DFT results

[r²SCAN] Sr8Mn3N9 (P21/c): enthalpy of formation = -0.9 eV per atom
[r2SCAN+rVV10] CaAl2Se4 (calcium aluminum selenide) (I422): enthalpy of formation = -1.4 eV per atom
[r²SCAN] Y2Ru5InB2 (yttrium ruthenium indium boride) (P4/mbm): enthalpy of formation = -0.4 eV per atom
[r2SCAN+rVV10] GaPSSe3 (P1): enthalpy of formation = -0.4 eV per atom
[r²SCAN] Na2S4SbTm (P2/m): enthalpy of formation = -1.5 eV per atom
[r2SCAN+U] KMo5O13 (potassium molybdenum oxide) (P21): enthalpy of formation = -2.0 eV per atom
[r2SCAN+rVV10] Cs2SrZnCl6 (cesium strontium zinc chloride) (Fm-3m): enthalpy of formation = -2.3 eV per atom
[r²SCAN] Pt4SnSi (R-3m): enthalpy of formation = -0.6 eV per atom
[r²SCAN] Cu2GaS4Sb (Pmn21): enthalpy of formation = -0.4 eV per atom
[r²SCAN] Ag2EuF2SrTe2 (P4mm): enthalpy of formation = -2.1 eV per atom
[r²SCAN] Sc3TiCo4 intermetallic (P4/mmm): enthalpy of formation = -0.3 eV per atom
[r²SCAN] Ti2AgZn3 intermetallic (P4/mmm): enthalpy of formation = -0.2 eV per atom
[r²SCAN] AsPd3Sb (C2/m): enthalpy of formation = -0.4 eV per atom
[r2SCAN+rVV10] NaTl2Br3 (Immm): enthalpy of formation = -1.2 eV per atom
[r2SCAN+rVV10] Cs2Sn2O3 (cesium tin oxide) (I213): enthalpy of formation = -1.6 eV per atom
[r²SCAN] DyRh4B4 (dysprosium rhodium boride) (P42/nmc): enthalpy of formation = -0.6 eV per atom
[r²SCAN] SrYZn2Ga2 intermetallic (P-3m1): enthalpy of formation = -0.6 eV per atom
[r²SCAN] MgMnSn4 intermetallic (I4/mcm): enthalpy of formation = 0.0 eV per atom
[r2SCAN+rVV10] KLaAg2Sb2 (potassium lanthanum silver antimonide) (P-3m1): enthalpy of formation = -0.7 eV per atom
[r2SCAN+rVV10] Pb2PaBr8 (lead protactinium bromide) (C2/m): enthalpy of formation = -1.3 eV per atom
[r²SCAN] V3Ni6Al intermetallic (P21/m): enthalpy of formation = -0.3 eV per atom
[r²SCAN] Y4NiGa12 intermetallic (Im-3m): enthalpy of formation = -0.6 eV per atom
[r²SCAN] Sc4MgIr2Zn intermetallic (R-3m): enthalpy of formation = -0.7 eV per atom
[r²SCAN] Y3IrPd2 intermetallic (Cmmm): enthalpy of formation = -0.9 eV per atom